According to ωB97M-V/SMD//B3LYP-D4 with no outer waters, the monocation [Sr(OH)(H2O)7]⁺ in water solution (distorted square antiprismatic, singlet) has a net atomic charge of strontium from intrinsic atomic orbitals of 1.80 e, a mean IAO partial charge on the H₂O ligands of -0.01 e, an intrinsic atomic orbital (IAO) charge of the hydroxo ligand of -0.72 e and an IAO charge on the most positive H of 0.426 e. At the ωB97M-V/SMD//B3LYP-D4 with no outer waters level, the monocation [Sr(NO3)(H2O)8]⁺ in water solution (capped square antiprismatic, singlet, ligand bound by 1 O; ligand, in any protonation state: nitrate) shows a net atomic charge of strontium from intrinsic atomic orbitals of 1.77 e, an IAO charge on the NO3 ligand of -0.88 e, a mean IAO partial charge on the H₂O ligands of 0.01 e and an IAO charge on the most positive H of 0.423 e. At the ωB97M-V/SMD//B3LYP-D4 with no outer waters level, [Sr(C6H4O2)(H2O)6] in aqueous solution (distorted dodecahedral, singlet, ligand bound by 2 phenolic O; ligand, in any protonation state: catecholate) shows a net atomic charge of strontium from intrinsic atomic orbitals of 1.80 e, an intrinsic atomic orbital charge on the catecholate ligand of -1.65 e, a mean IAO partial charge on the H₂O ligands of -0.02 e and an IAO charge on the most positive H of 0.427 e. According to ωB97M-V/SMD//B3LYP-D4 with no outer waters, aqueous [Sr(C2H4O7P2)(H2O)5]²⁻ (distorted square antiprismatic, singlet, ligand bound by 1 alcohol OH and 2 phosphoryl O, protonated at coordinated alcohol O; ligand, in any protonation state: 1-hydroxyethane-1,1-diphosphonate) has a net atomic charge of strontium from intrinsic atomic orbitals of 1.77 e, an intrinsic atomic orbital charge on the 1-hydroxyethane-1,1-diphosphonate ligand of -3.72 e, a mean IAO partial charge on the H₂O ligands of -0.01 e and an IAO charge on the most positive H of 0.424 e.